[ωB97M-V/SMD//B3LYP-D4 with no outer waters] [Ga(C2H6O7P2)(H2O)4]⁺ in aqueous solution, octahedral, singlet, ligand bound by 2 phosphoryl O, protonated at alcohol O and phosphoryl O ×2; ligand, in any protonation state: 1-hydroxyethane-1,1-diphosphonate: energy of the highest occupied molecular orbital = -10.118 eV, orbital energy of the possibly diffuse LUMO = 0.353 eV, implicit solvation energy = -436.0 kJ mol⁻¹, dipole moment μ about the centre of mass = 21.59 D
[transition-state theory on r²SCAN+rVV10] bare Pt(111), HfCl4 adsorbed on a full inhibitor layer of trimethoxy(propyl)silane (bound by Si(nPr)(OMe)3 → SiC6H15O3* + ½ H2; 1.8 per nm²), 1.67 nm² cell, gas at 10 Pa (remark: not checked against measurements; with estimated vibrations): log10 of the equilibrium fractional coverage of the molecular (non-dissociated) precursor state at 250 °C, ignoring its reactions = -0.2
[ωB97M-V//ωB97X-D3(BJ)] gas-phase dissociation MeCHO⁺ → CH2CHO + H⁺, parent molecule: acetaldehyde (remark: not checked against measurements): 0 K dissociation energy = 7.41 eV
[rev-vdW-DF2] *SiH2F2 → *SiH2F + *F over Mo(110) (remark: this method missed its lab check; it probably has a faster way to split): activation energy (E_a) relative to the adsorbed reactant state = 0.49 eV, transition-state energy relative to the gas-phase reactant = -1.60 eV
[RPBE//rev-vdW-DF2] breakup of surface-bound CH3NC(CH3)N into an adsorbed CH3CNCH3 fragment and one nitrogen adatom on the scandium/silicon-terminated (010) face of ScSi (c the shortest axis, b the longest) (remark: the program warned about an electronic state): activation energy (E_a) relative to the adsorbed reactant state = 1.46 eV
[HSE06] Pca21-phase Hf0.5Zr0.5O2 with silicon on 6.25% of its cation sites and charge-uncompensated vacancies on 3.12% of its O sites, at zero stress, single quasirandom Hf15Zr15Si2O62 supercell without domain walls, tensor axes: 1 long axis, 3 along P (P = 0 in fluorite) (remark: not checked against measurements; the polar phase is strongly distorted; uncertain, as one strain is very soft): piezoelectric coefficient d31 = -22.8 pm/V, piezoelectric coefficient d32 = -0.7 pm/V, piezoelectric coefficient d15 = -46.2 pm/V, piezoelectric coefficient d24 = 4.7 pm/V
[RPBE-D3//r²SCAN+rVV10] SiH3(NMe2) adsorbed on bare amorphous InGaZnO4, coverage 0.86 per nm², reacted: split into SiC2H8N (on O and Zn) and H (on Ga), 1 Si-H bond opened (remark: not checked against measurements; one small patch, and a learned potential made the glass; other products may be lower): reactive adsorption energy from the gas (negative if exothermic) = -2.80 eV
[HSE06] wurtzite Al0.67Sc0.33N with Y on 16.7% of the cation sites, stress-free, one quasi-random Al24Sc16Y8N48 cell (remark: the same calculation in r2SCAN+rVV10 missed its lab check): kt² = 27.7 %